Simulation summary

When Ni(dmap)2 adsorbed on Ni/Si-terminated NiSi(111) precovered with 13.0 Si per nm² (1.54 nm² cell, dmap: 1-dimethylamino-2-propoxide) is calculated with r²SCAN+rVV10//rev-vdW-DF2 (remark: the same calculation in rev-vdW-DF2 missed its lab check on clean surfaces; the search may have missed a lower arrangement of the layer), the adsorption energy (negative if bound) is -1.89 eV. When CO adsorbate on Si–H-functionalized α-cristobalite SiO2(101) (Si–H: 4.9 nm⁻²) (coverage 0.61 per nm², intact) is calculated with RPBE-D3//r²SCAN+rVV10 (remark: not checked against measurements), the adsorption energy (negative if bound) is -0.13 eV. We ran RPBE-D3//r²SCAN+rVV10 on CoCp(CO)2 adsorbed on bare β-Ga2O3(010) (coverage 0.73 per nm², intact) (remark: not checked against measurements; the surface is metastable, as it has a lower form; a bond of the surface opens) and found that its adsorption energy (negative if bound) is -2.05 eV. We ran r²SCAN+rVV10//rev-vdW-DF2 on atomic Br adsorbed on Al-terminated Al3Ta(110) precovered with 6.5 Al per nm² (1.4 nm² cell) (remark: the same calculation in rev-vdW-DF2 missed its lab check on clean surfaces) and found that its adsorption energy (negative if bound) is -3.30 eV and its change in adsorption energy from the clean surface (positive if weaker) is 0.16 eV. When Al(N(CH3)2)3 adsorbed on Al-terminated RuAl(100) precovered with 1.9 tmm per nm² (1.61 nm² cell, tmm: trimethylenemethane) is calculated with rev-vdW-DF2 (remark: this method missed its lab check on clean surfaces), the adsorption energy (negative if bound) is -2.30 eV and the change in adsorption energy from the clean surface (positive if weaker) is 0.66 eV. When AlF adsorbed on Al-terminated NiAl(100) is calculated with rev-vdW-DF2 (remark: this method missed its lab check), the adsorption energy (negative if bound) is -2.44 eV and the formation energy (against Al(s), HF(g) and H2(g)) is -2.39 eV. We ran r²SCAN+rVV10 on SiMe3(NHSiMe3) adsorbed on fluorinated rutile TiO2(110), with 5.2 terminal F and 5.2 bridging F per nm² (coverage 0.87 per nm², intact) (remark: not checked against measurements; the gap nearly closes, so it's sensitive to the cell and method; depends on the slab's thickness; the surface is metastable, as it has a lower form; at best metastable, as a reacted form is lower in r2SCAN+rVV10) and found that its adsorption energy (negative if bound) is -0.75 eV. When ZrCp(NMe2)3 adsorbed on fluorinated bixbyite Y2O3(111), with 3.1 bridging F per nm² (coverage 0.52 per nm², intact) is calculated with RPBE-D3//r²SCAN+rVV10 (remark: not checked against measurements), the adsorption energy (negative if bound) is -1.56 eV. When HCHO adsorbed on Ru(0001) precovered with 5.9 Cl per nm² (1.02 nm² cell) is calculated with r²SCAN+rVV10//rev-vdW-DF2 (remark: the same calculation in rev-vdW-DF2 missed its lab check on clean surfaces), the adsorption energy (negative if bound) is -0.99 eV and the change in adsorption energy from the clean surface (positive if weaker) is 0.61 eV. When SiH3(NMe2) adsorbed on bare tetragonal SrTiO3(001), TiO2-ended (coverage 0.83 per nm², intact) is calculated with rev-vdW-DF2//r²SCAN+rVV10 (remark: not checked against measurements; the real surface's reconstruction is left out), the adsorption energy (negative if bound) is -1.94 eV. We ran optB88-vdW//rev-vdW-DF2 on SiH2I2 coadsorbed with a pre-existing acetylacetonate adlayer (2.6 acac per nm²) on a Co/Si-terminated CoSi(100) slab (1.56 nm² cell, acac: acetylacetonate) (remark: the same calculation in rev-vdW-DF2 missed its lab check on clean surfaces; it may split as it lands) and found that its adsorption energy (negative if bound) is -1.28 eV. We ran r²SCAN+rVV10//rev-vdW-DF2 on SiH3N(CH3)2 on PF3-covered, Si-terminated NiSi2(111) (PF3 coverage 1.7 nm⁻²) (1.15 nm² cell) (remark: the same calculation in rev-vdW-DF2 missed its lab check on clean surfaces; an adsorbed state may be short-lived) and found that its adsorption energy (negative if bound) is -1.22 eV and its change in adsorption energy from the clean surface (positive if weaker) is -0.16 eV. We ran RPBE//rev-vdW-DF2 on MoOCl4 on Mo(321) with 5.4 preadsorbed Al atoms per nm² (1.11 nm² cell) (remark: the same calculation in rev-vdW-DF2 missed its lab check on clean surfaces; an adsorbed state may be short-lived; it may split as it lands) and found that its adsorption energy (negative if bound) is -2.86 eV and its change in adsorption energy from the clean surface (positive if weaker) is 1.79 eV. When SiH2Cl2 on CO-covered, Si-terminated Mo3Si(110) (CO coverage 3.0 nm⁻²) (1.35 nm² cell) is calculated with rev-vdW-DF2 (remark: this method missed its lab check on clean surfaces; an adsorbed state may be short-lived; it may split as it lands), the adsorption energy (negative if bound) is -1.46 eV and the change in adsorption energy from the clean surface (positive if weaker) is 0.10 eV. We ran RPBE-D3//r²SCAN+rVV10 on Mo(CO)6 on the clean wurtzite ZnO(10-10) surface (coverage 0.75 per nm², intact) (remark: not checked against measurements) and found that its adsorption energy (negative if bound) is -0.94 eV. We ran rev-vdW-DF2 on a single Cl atom bound to the Si-terminated tetragonal WSi2(112) slab already carrying 16.9 F adatoms per nm² (1.24 nm² cell) (remark: this method missed its lab check on clean surfaces; the surface itself rearranges; the layer rearranges into a higher form than its reference, and a lower one may exist; the layer has a lower arrangement that the search missed; may include a further rebuilding of the surface) and found that its adsorption energy (negative if bound) is -2.67 eV and its change in adsorption energy from the clean surface (positive if weaker) is 1.15 eV.